According to r2SCAN+rVV10 with HSE06 band edges, hexagonal NbN(10-10) on cubic HfO$_2$(111) (remark: this method failed a lab check: a barrier's change between two metals on one substrate) has an electron barrier of 2.93 eV and a hole barrier of 2.50 eV.
At the r2SCAN+rVV10 level, the cubic PtSn$_2$(111)/face-centered cubic Rh(111) interface shows a work of separation of 2.81 J/m², a shortest distance across of 2.63 Å and a contact potential of -0.92 eV.
At the r2SCAN+rVV10 with HSE06 band edges level, TiSi$_2$(001) [Fddd] on rhombohedral FeBO$_3$(0001) (remark: this method failed a lab check: a barrier's change between two metals on one substrate) shows an electron barrier of 0.97 eV and a hole barrier of 2.76 eV.
At the r2SCAN with HSE06 band edges level, crystalline MoOs on top of a-Al$_2$O$_3$, with 2 interfacial O atoms per nm² (remark: a learned potential made the glass; doubtful) shows a hole barrier of 4.058 eV.
At the r2SCAN+rVV10 level, Fd-3m La2Zr2O7(110) on Fm-3m Ir(110) (remark: this method missed its lab check) shows an electronic permittivity of the film along the normal of 4.48.
According to r2SCAN+rVV10, the Pt(111)/Ga$_2$O$_3$(01−12) (corundum structure) interface (remark: this method failed a lab check: a work of adhesion's change between two substrates) has a work of separation of 1.62 J/m², a work of adhesion (at most twice the metal's surface energy) of 1.62 J/m² and a contact angle of 103 degrees.
At the r2SCAN+rVV10 level, the Cu(111)/Ta-terminated TaB$_2$(0001) (aluminium diboride structure) interface shows a work of separation of 4.46 J/m², a work of adhesion (at most twice the metal's surface energy) of 3.71 J/m², a contact angle of 0 degrees and a spacing of 2.12 Å.
At the DFT (r2SCAN) level, the LaSi/ZnTe(001) interface shows an interface energy of -0.89 J/m².
At the r2SCAN+rVV10 level, C2/m Ni3Sn4(100) on Pnna SnWO4(100) shows a shortest distance across of 1.92 Å and an interface dipole of -0.56 eV.
At the r2SCAN+rVV10 level, the orthorhombic CaSnO$_3$(001)/orthorhombic Sb$_2$Se$_3$(100) interface shows a work of separation of 0.67 J/m², a shortest distance across of 2.10 Å and an interface dipole of -0.70 eV.
At the r2SCAN with HSE06 band edges level, the Cr/AlGaAs$_2$(110) interface (remark: this method failed a lab check: a barrier's change between two contacts on one III–V crystal; this method failed a lab check: a barrier's change between two nitrides or other such compounds on Si or Ge) shows an electron barrier of 0.52 eV and a hole barrier of 1.22 eV.
At the r2SCAN+rVV10 level, the tetragonal MnIr(112)/cubic InSb(110) interface (remark: this method failed a lab check: work of separation) shows a work of separation of 2.49 J/m².
According to r2SCAN+rVV10, Ru(0001) on CaO(001) (rock salt structure) (remark: this method failed a lab check: a work of adhesion's change between two substrates) has a work of separation of 1.05 J/m², a work of adhesion (at most twice the metal's surface energy) of 1.05 J/m² and a contact angle of 132 degrees.
At the r2SCAN+rVV10 level, the hexagonal Ti(0001)/wurtzite-stannite Cu$_2$HgSiSe$_4$(010) interface (remark: this method failed a lab check: work of separation) shows a work of separation of 2.87 J/m².
At the r2SCAN with HSE06 band edges level, ZrNi3 on F-terminated diamond(001) (remark: this method failed its lab check) shows an electron barrier of 1.12 eV and a hole barrier of 4.17 eV.
At the DFT (r2SCAN) level, the TaS$_2$/4H-SiC(000-1) interface shows an interface energy of 1.44 J/m².